{"formula": "orthorhombic NiSi2Tm", "sg": "Cmcm", "case": "(131) face, NSP calculation", "xc": "r2SCAN", "WF [eV]": 4.15}